Crystal; Space group; System; Theory; Electronic density of states near the Fermi level (within about 0.2 eV) [states/eV per atom]; Spin polarisation near the Fermi level [%]; Largest atomic spin magnetic moment [μ_B]
Co3Ni4Cu3; P3m1; +2% biaxial strain in the (0001) plane; AM05; 0.988; -57.68; 1.757